Simulation summary

Formula	Symmetry	Functional	First-step mass gain due to Ni uptake [%]
tetragonal La$_2$O	P4/mmm	r²SCAN	8.9